DFT results

At the DFT (r2SCAN) level, the (0001) Sn₂Ta surface (#181) (9.8 Å film) shows an E_surf of 1.32 J m-2.
At the DFT (LDA) level, the point defect Sb_As in AsP₃ (#146) (1 in 18) (remark: doubtful: it includes the strain energy of another functional's geometry) shows a substitution energy of 0.21 eV.
At the DFT (PBEsol) level, the (001) surface of CrCoP (Pnma) (6.6 Å film) shows a WF of 4.48 eV.
According to rVV10, a sheet of orthorhombic CuGeO3 (Pmma) (1 layer) (remark: not the ground state) has an ionization potential (IP) of 6.36 eV.
According to DFT (PBEsol), a (11-20) film of V3PO7 (about 8 Å thick (on the ordered crystal's own axes), with Ti for the outermost V) has a mean nearest-neighbor separation of 1.679 Å, a thickness t measured between outermost atomic centres of 9.233 Å and a substituent–host nearest-neighbor distance in the film of 1.607 Å.
According to DFT (PBEsol), the (101) RuW₂Ta₃ surface (#123) (12.1 Å film) has an E_surf of 3.49 J m-2.
At the hybrid DFT (HSE06) level, the (001) surface of Sr2TaN3 (C2/c) (12.5 Å film) shows an ionization potential (IP) of 4.57 eV.
At the DFT (PBEsol) level, Lu6IrO12 (R-3) shows a hole effective mass mh* harmonically averaged over directions of 2.551 m_0, a shear modulus (VRH average) of 71.01 GPa, an E_VRH of 185.7 GPa, an elastic stiffness constant C11 of 250.1 GPa, an elastic stiffness constant C12 of 131.4 GPa and an elastic stiffness constant C13 of 103.6 GPa.
According to SCAN, Ge₂SbAsF₁₀ (#1) (remark: doubtful: it includes the strain energy of another functional's geometry) has an excess enthalpy over a mechanical mixture of P1 GeSbF₅ and P1 GeAsF₅ of 2.779 meV/atom.
According to MS1, the (010) surface of Ag3AuS2 (Ibam) (6.3 Å film) (remark: doubtful: it includes the strain energy of another functional's geometry) has an E_surf of 0.14 J m-2.
According to hybrid DFT (HSE06), Co₂MgAs₂ (#69) (remark: doubtful) has an atomic volume of 15.0 Å³/atom.
At the hybrid DFT (HSE06) level, the point defect Pt_Ag in BiAgCa (#36) (1 in 8) (remark: doubtful: it includes the strain energy of another functional's geometry) shows a substitution energy of -0.47 eV.
According to r2SCAN+rVV10, the neutral point defect Ag_Pd (site 4 of 4) in AgPd₉Pt₂ (#123) (24-atom cell) has a density of states within about 0.4 eV of the Fermi energy of 1.347 states/eV per atom.
At the DFT (r2SCAN) level, the neutral point defect Caᵢ in ZnCa (#63) (24-atom cell) shows a density of states within about 0.4 eV of the Fermi energy of 0.676 states/eV per atom.
At the DFT (r2SCAN) level, Se substituting for As in Ra2HgAs2 (P4/mbm) (1 in 12) shows a density of states within about 0.4 eV of the Fermi energy of 0.316 states/eV per atom.
At the DFT (PBEsol) level, the neutral point defect Va_Te (site 2 of 3) in Sc₅Te₈ (#12) (26-atom cell, Sc-rich) shows a defect formation enthalpy ΔHf of -0.50 eV.